Computed values

Ta6Fe7 μ phase(10-11) surface, 12.3 Å thick
functional: PET-OMat-S (machine-learned potential)
surface energy: 2.87 J/m²

Ti2Cr(101) surface in I4/mmm, tetragonal, 8.7 Å thick
functional: hybrid DFT (HSE06)
density of states within about 0.2 eV of the Fermi level: 0.853 states/eV per atom

Ag2ZnSiO4 in Pc, monoclinic
functional: hybrid DFT (HSE06)
computed widest gap near the Fermi level: 2.249 eV
computed gap between filled and empty levels: 2.249 eV

W3Ag in Pm-3m, cubic, chromium incorporated on the tungsten sublattice, substituted fraction x = 1/24
functional: DFT-PBEsol
density of states within about 0.4 eV of the Fermi level: 0.614 states/eV per atom